DFT results

DFT (r2SCAN) predicts that InSc₃O₆ in R-3 has a mean electron effective mass of 1.00 electron masses.
EAM (force field) gives ZrTiAg in I4mm (-2% uniaxial strain along [100]) a volume of 19.5 Å³ per atom.